DFT results

r²SCAN gives Ca2MgAl2 (#71) a D_calc of 1.97 g/cc, a formation energy with respect to competing phases of 73 meV atom⁻¹, an E_coh of 2.80 eV/atom and an electronic density of states at the Fermi level N(EF) of 0.51 per eV per atom.